Calculated properties

When the (110) surface of LaSc5Zn4 (P4/mmm) (9.4 Å film) is calculated with DFT-HSE06, the work function Φ is 3.61 eV.

We ran DFT-PBEsol on a (10-10) slab of Co3VZr2 (P63/mmc) (thickness t = 4.3 Å) and found that its work function Φ is 3.66 eV.

When the (11-20) surface of ScZrPSe (R3m) (7.3 Å film) is calculated with HISS, the work function Φ is 3.39 eV.

We ran r2SCAN+D3(BJ)-ATM on a (010) slab of Bi2NbCaO8 (Cmmm) (thickness t = 3.6 Å) and found that its work function Φ is 5.55 eV.

When a freestanding sheet of PdTaTe2 (P21/c) (2-layer) is calculated with rVV10, the work function Φ is 4.50 eV.

We ran DFT-PBEsol on a (100) slab of Cr4Mo (I4/m) (thickness t = 16.1 Å) and found that its work function Φ is 4.46 eV.

We ran DFT-PBEsol on a (100) slab of PtLaGe3 (P2/m) (thickness t = 12.7 Å) and found that its work function Φ is 4.11 eV.

When a (001) slab of WTi3 (Cmcm) (thickness t = 4.4 Å) is calculated with vdW-DF-cx, the work function Φ is 4.11 eV.